Calculated properties

formula	symmetry	system	theory	result	experiment
CoTi₂	I4/mcm	-	DFT (r2SCAN)	calculated electronic band gap 0.00 eV	CoTi2 (Fd-3m): band gap 0 eV (a metal, no gap)
Mn2IrCo2PdGa2	P-4m2	+2.4% biaxial strain in the (001) plane	DFT (r2SCAN)	ε_⊥ (normal to the (001) plane) -2.590 %	-
Ge3Si4C3	R3m	at 3 GPa	PET-OMat-S (machine-learned potential)	mean atomic volume 14.8 A^3/atom	-
MoTaN	P4/nmm	under 6 GPa	BEEF-vdW	calculated electronic band gap 0.00 eV	-
Al₄SrBaO₄Se₄	C222	-	MACE-MPA-0 (machine-learned potential)	mean atomic volume 22.8 A^3/atom	-
Cu5Hg	Cmmm	-	DFT-PBEsol	B_0 149 GPa	-
Sc₂LiNaS₄	P3m1	-	PET-OMat-S (machine-learned potential)	mean atomic volume 19.5 A^3/atom	-
SnAg₅	R32	-	PET-OMat-S (machine-learned potential)	second-order elastic constant C44 21.77 GPa; Poisson's ratio (Hill) 0.373; polycrystalline longitudinal sound velocity 3.298 km s⁻¹; v_t (polycrystal) 1.486 km s⁻¹; Debye temperature derived from elastic moduli 187.7 K	-